Simulation summary

| compound | symmetry | case | theory | result | experimental value |
|---|---|---|---|---|---|
| NiPtGe2 | Pmc21 | +1% uniaxial strain along [001] | DFT-PBE | a-axis length 3.592 Å; lattice parameter b 6.055 Å; unit-cell parameter c 5.640 Å; ρ_calc 10.80 g cm⁻³; mean nearest-neighbour distance 2.428 Å; shortest center-to-vertex distance in the Pt coordination polyhedron 2.471 Å | - |
| NbTa2K3O9 | P4/mmm | +1% biaxial strain in the (110) plane | MACE-MPA-0 (machine-learned potential) | atomic volume 13.4 Å3/atom | - |
| zinc-blende AlAs | F-43m | - | PBE0@PBE | calculated band-gap energy 2.73 eV | band gap = 2.15 eV (zinc blende, 300 K, indirect) |
| MnCr2Co | P3m1 | - | DFT-PBEsol | density of states within about 0.2 eV of the Fermi energy 1.393 states/eV per atom; mean carrier speed at the Fermi energy 2.273 10⁵ m/s | - |